We ran r2SCAN on C substituting for Ga in Ga3AlP4 in P-43m (atomically ordered alloy) and found that its shortest C–P separation, defect charge +1 is 1.97 Å, its C dopant offset from the lattice site at q = +1 is 0.02 Å, its shortest C–P separation, defect charge 0 is 1.88 Å, its C dopant offset from the lattice site at q = 0 is 0.41 Å, its shortest C–P separation, defect charge -1 is 1.82 Å and its C dopant offset from the lattice site at q = -1 is 0.79 Å. When C on In's site in InAl3P4 in P-43m (an ordered alloy) is calculated with DD-RSH-CAM, the shortest C–P separation, defect charge +1 is 1.98 Å, the C dopant offset from the lattice site at q = +1 is 0.04 Å, the shortest C–P separation, defect charge 0 is 1.90 Å, the C dopant offset from the lattice site at q = 0 is 0.46 Å, the shortest C–P separation, defect charge -1 is 1.84 Å and the C dopant offset from the lattice site at q = -1 is 0.88 Å.